Computed values

r2SCAN gives an O atom (bonded to 2 In and 1 Zn; 3.92 Å from the defect) at an O vacancy (charge +2; the missing O was bonded to 1 In and 3 Zn; nearest metals Zn at 1.7 Å, In at 2.0 Å, Zn at 2.6 Å, Zn at 3.1 Å and Zn at 3.2 Å) in non-crystalline In-Zn oxide of metal composition In:Zn = 1:3 (remark: not checked against measurements; a learned potential made the glass; without the cell's charged background, about 0.2 eV higher per unit of positive charge; with the core hole its sign may differ) an initial-state O 1s binding-energy shift (relative to its element's mean in the defect-free film) of -0.30 eV and an initial-state O 1s binding-energy shift (relative to the same atom without the defect) of 0.01 eV.

ωB97M-V//PBE0-D3(BJ) predicts that the gas-phase reaction BCl2(NEt2) → BHCl2 + EtN=CHMe (remark: not checked against measurements) has an activation enthalpy at 298 K (one step) of 243.1 kJ/mol, a Gibbs energy of activation at 298 K and 1 bar (one step) of 244 kJ/mol, a Gibbs energy of activation at 500 K and 1 bar (one step) of 243 kJ/mol and a Gibbs energy of activation at 700 K and 1 bar (one step) of 242 kJ/mol.

r2SCAN ΔSCF gives an In atom (neighbours O at 2.11, 2.11, 2.20, 2.21, 2.27 and 2.38 Å; nearest metal In at 3.30 Å; 2.59 Å from the defect) at interstitial H (charge +1; as a hydroxyl; nearest metals In at 2.3 Å, In at 2.6 Å, Zn at 2.6 Å, In at 2.6 Å and In at 2.8 Å) in amorphous indium gallium zinc oxide with an atomic ratio of In:Ga:Zn = 4:1:1 (remark: not checked against measurements; a learned potential made the glass; without the cell's charged background, about 0.2 eV higher per unit of positive charge) a core-level In 3d binding-energy shift (relative to its element's mean in the defect-free film) of -0.21 eV.

rev-vdW-DF2 predicts that atomic hydrogen on the (0001) surface of ruthenium precovered with 1.9 ethylcyclopentadienyl groups per square nanometer (surface cell area 1.59 nm²) has a net Bader charge on the adsorbate of -0.28 e, a work function change on adsorption of 0.00 eV and a highest harmonic wavenumber of the adsorbate of 1121 cm-1.